With r2SCAN with half a core hole, we obtain for an O atom (neighbours Ga at 1.87 Å (which has 4 O), Zn at 2.09 Å (4 O), In at 2.15 Å (5 O), In at 2.27 Å (6 O); 2.25 Å from the defect) at an O vacancy (charge +2; the missing O was bonded to 2 In, 1 Ga and 1 Zn; nearest metals In at 2.0 Å, Zn at 2.1 Å, Ga at 2.3 Å, In at 2.8 Å and In at 2.8 Å) in amorphous InGaZnO4 (cooled at 3 K/ps) (1 eV broadening, energy scale calibrated to ZnO's measured peak) (remark: such values missed their lab check; a learned potential made the glass; includes a lasting rearrangement of the glass) an O K-edge XANES onset energy at σ = 0.25 Mb of 531.95 eV, an O K-edge absorption centroid position in the 528–548 eV window of 538.72 eV, an O K-edge XANES peak energy (peak 1 of 2) of 535.3 eV and an energy of the 2nd of 2 peaks in the O K-edge XANES of 538.4 eV. Calculations on the reaction Cu(P(CH3)3)(acac)* → Cu(P(CH3)3)* + acac* on Al-terminated θ-CuAl2(001) precovered with 8.2 O per nm² (1.83 nm² cell, acac: acetylacetonate) with harmonic transition-state theory on optB88-vdW//rev-vdW-DF2 (remark: the same calculation in rev-vdW-DF2 missed its lab check on clean surfaces' barriers; the surface itself rearranges; the layer rearranges into a lower form than its reference; it may split as it lands; the layer has a lower arrangement that the search missed; the saddle has no imaginary mode on a rigid slab; counts from the reactant's rearranged layer; the search may have missed a lower arrangement of the layer; the saddle is mainly another motion than the bond's breaking) yield a log10 k_fwd (s⁻¹) at 200 °C of 11.4, a log10 k_fwd (s⁻¹) at 300 °C of 11.6 and a log10 k_fwd (s⁻¹) at 400 °C of 11.7. Calculations on Si-site B next to N-site C in β-silicon nitride in P6₃/m (N site in a shell of 3 Si, mean radius 1.73 Å, charge states +2 and +1 with net moments of 0 μB and 1 μB respectively) with DFT-r2SCAN (remark: a lower electronic state was found; one charge would lose its carrier to a band; such values missed their lab check) yield an emission linewidth at 0 K for electron capture by the +2 charge state of 0.62 eV. With DFT-r2SCAN, we obtain for vacancy-mediated migration of Hf in ruthenium aluminide in Pm3̄m (begun from Hf on an Ru site and an Ru vacancy, lowest pair configuration with Hf relocated to an Al site) (remark: not checked against measurements; an upper bound; activation energies built on it missed their lab check) an Em (3D) of 2.67 eV and an energy of the highest solute–vacancy exchange transition state above the lowest-energy solute–vacancy pair of 1.91 eV. With r2SCAN+rVV10, we obtain for the etch step F(g) → F (on the site's own Ge), with the surface's Ge-Ge (the named bond) parted (the first reaction of F• near the Ge-Ge chain bond of (*Ge)(*GeF)GeF2; once the site has reacted with 1 F2) on Ge(110) covered by 1 ML F (one per top Ge atom) (1.36 nm² supercell) (remark: this method missed its lab check on barriers; another bond may react more easily; no saddle was found; semilocal DFT tends to lower or remove radicals' barriers) an activation energy from the initial state of 0.00 eV. Calculations on an adlayer of EtCp on Co/Si-terminated CoSi₂(110) (supercell area of 1.21 nm²) with r2SCAN+rVV10//rev-vdW-DF2 (remark: not checked against measurements; lies above a mixture of thinner and denser layers in rev-vdW-DF2) yield an average formation energy per adsorbate at a coverage of 4.1 nm⁻², relative to gas-phase CH₄ and H₂ of 7.44 eV. With rev-vdW-DF2, we obtain for the band of the In-O stretch of O bonded to In and Mo (mixed with the Mo-Cl stretch of Cl bonded to Mo; one mode per cell) at the reacting site after the step O-H* + MoO2Cl2 → O-MoO2Cl* + HCl on hydroxylated bixbyite-phase In₂O₃(111) with 3.4 × 10¹⁴ bridging OH per cm² (1.8 nm² surface cell) (remark: such values missed their lab check in r2SCAN+rVV10; the product may have lower forms) a harmonic frequency ω of 328 1/cm. Calculations on Al-site Bi in vanadium aluminum carbide in P6₃/mmc with PBEsol on r2SCAN geometries (remark: not checked against measurements; may not be converged with the cell's size) yield a dissolution energy of Bi with elemental bulk Bi and Al as reference states of 1.62 eV. Calculations on isolated Co(ads) on biaxially strained Rh(111) (ε = −3%, compressive) with DFT-PBEsol yield a shortest adatom–Rh bond length at the global-minimum site of 2.34 Å, a vertical adatom height in the most favourable adsorption site, referenced to the clean surface's outermost atom of 1.80 Å, a Bader charge at the preferred adsorption site of 0.34 e, an abs(μ_spin) on the adatom (Hirshfeld, lowest site) of 2.12 μ_B and a ΔE(hcp − fcc) of -0.008 eV. With DFT-HSE06, we obtain for Sn-site Sb next to Sn-site Zn in rutile tin dioxide in P4₂/mnm (charge 0, spin 1/2, about Cs symmetry, nucleus: Sn with 6 O at 2.00 to 2.13 Å, 2.13 Å from the atom with the most spin) a net spin within the atom's Voronoi cell of -0.006 electrons, a PAW-sphere s spin population of the atom of -0.004 electrons, a p-orbital spin population in the atom's PAW sphere of -0.007 electrons, a d contribution to the site's PAW-sphere spin magnetisation of -0.002 electrons and a f-electron spin density integrated over the atomic PAW sphere of 0.001 electrons. Calculations on the gas-phase reaction Ru(cymene) + Si(OH)(NH2)3 → RuH(OSi(NH2)3)(cymene) (second reactant: a molecular model of a silanol on nitride; surface modeled: silicon nitride; cymene: p-cymene) with ωB97X-D3(BJ) (remark: the new group bends back onto the metal, which a surface may not allow) yield a Hirshfeld atomic charge q(Ru) in the product of 0.35 e. With optB88-vdW//rev-vdW-DF2, we obtain for cyclo[CH(CH₂CH₃)CH₂CH₂CH₂CH₂]/NiAl(100) adsorption system (Al-terminated surface) (remark: the same calculation in rev-vdW-DF2 missed its lab check on binding energies) a harmonic ΔG_ads at 200 °C, 10 Pa of 0.55 eV, a harmonic ΔG_ads at 300 °C, 10 Pa of 0.80 eV and a harmonic ΔG_ads at 400 °C, 10 Pa of 1.04 eV.